DFT results

At the transition-state theory on PBEsol with r2SCAN+rVV10's prefactor level, one adsorbed Cu atom at a B-type step (triangular microfacet) of Cu(111) with an alternating Cu–Zn step edge (remark: the same calculation in r2SCAN+rVV10 missed its lab check on barriers; the added element's arrangement is assumed) shows a ledge-diffusion hop rate per path along the step bottom at 25 °C of 810000 s⁻¹, a ledge-diffusion hop rate per path along the step bottom at 100 °C of 1.6e+07 s⁻¹, a ledge-diffusion hop rate per path along the step bottom at 250 °C of 4.9e+08 s⁻¹ and a ledge-diffusion hop rate per path along the step bottom at 400 °C of 3.3e+09 s⁻¹.

At the transition-state theory on r2SCAN+rVV10 with PBEsol's prefactor level, a single Mo adatom at a close-packed step, with Ti in every second site of its edge, of Mo(110) (remark: this method missed its lab check on barriers; the adatom is metastable, as it's lower once it enters or rearranges the surface; the slab's magnetism may be an artefact; the added element's arrangement is assumed) shows a ledge-diffusion hop rate per path along the step bottom at 25 °C of 1.1 s⁻¹, a ledge-diffusion hop rate per path along the step bottom at 100 °C of 340 s⁻¹, a ledge-diffusion hop rate per path along the step bottom at 250 °C of 230000 s⁻¹ and a ledge-diffusion hop rate per path along the step bottom at 400 °C of 8.6e+06 s⁻¹.